Computed values

Q: What does r²SCAN+U give for Cs₂CdFe₃F₁₂ (space group C2/m)?
A: The Nv at 300 K is 1.1e+21 per cm³, the spacing between the uppermost valence band and the next one of like spin is 2.96 eV and the energy distance to the opposite-spin VBM is 1.68 eV.